Simulation summary

PBEsol run on ScTaC2 (space group P63/mmc) finished: density = 9.083 g/cm³, mean distance to the nearest neighbour = 2.234 Å, lattice constant a = 3.199 Å, lattice constant c = 10.31 Å, mean distance from the C site to its 6 nearest neighbours = 2.253 Å
PBE run on Cu5Ni (space group P-6m2) finished: density = 8.844 g/cm³, mean distance to the nearest neighbour = 2.539 Å, lattice constant a = 2.545 Å, mean distance from the Cu site to its 12 nearest neighbours = 2.557 Å
PBE run on Mg2SSe (space group P3m1) finished: density = 2.662 g/cm³, mean distance to the nearest neighbour = 2.498 Å, lattice constant a = 4.150 Å, lattice constant c = 6.678 Å, mean distance from the Mg site to its 4 nearest neighbours = 2.530 Å
PBE run on Sr2FeNbO6 (strontium iron niobate) (space group P4/mmm) finished: density = 5.458 g/cm³, mean distance to the nearest neighbour = 2.115 Å, lattice constant a = 3.965 Å, lattice constant c = 8.126 Å, mean distance from the Fe site to its 6 nearest neighbours = 2.022 Å
r²SCAN run on Li2SbAsO6 (space group R-3), 100% unlike-species pairs, R-3 ordering finished: density = 4.880 g/cm³, mean distance to the nearest neighbour = 1.895 Å, lattice constant a = 5.022 Å, lattice constant c = 28.65 Å
PBE run on Au (gold) (space group Im-3m) finished: density = 18.21 g/cm³, mean distance to the nearest neighbour = 2.857 Å, lattice constant a = 3.299 Å, mean distance from the Au site to its 6 nearest neighbours = 2.857 Å; vs experiment: Au (Fm-3m): density = 19.32 g/cm³ (cast)
PBE run on NbVC2 (space group R-3m) finished: density = 6.849 g/cm³, mean distance to the nearest neighbour = 2.148 Å, lattice constant a = 3.076 Å, lattice constant c = 14.90 Å, mean distance from the Nb site to its 6 nearest neighbours = 2.206 Å
PBE run on Pb4AsTe2Br (space group P1), ordered Cm structure finished: density = 7.614 g/cm³, mean distance to the nearest neighbour = 3.086 Å